formula  symmetry  case  functional  remark  surface energy [J/m2]
CuAl2PN4(213) surface  I-4  -  r²SCAN+rVV10  may be polar  2.7
Be3BN3(11-26) surface  R3m  -  r²SCAN  -  1.9
Ba2NiH4(011) surface  Pnma  spin-unpolarized  r²SCAN+rVV10  -  0.8
LaNi2Zn3(10-10) surface  P6/mmm  spin-unpolarized  r²SCAN  -  1.2